the Ti-Mo compound TiMo₂ (space group Fmmm) (+1.5% biaxial strain in the (010) plane, other dimensions held) was studied in DFT (PBEsol), where its ⟨dNN⟩ equals 2.706 Å, its shortest bond length from Ti to its first coordination sphere equals 2.745 Å and its longest Ti bond length in the first coordination shell equals 2.757 Å.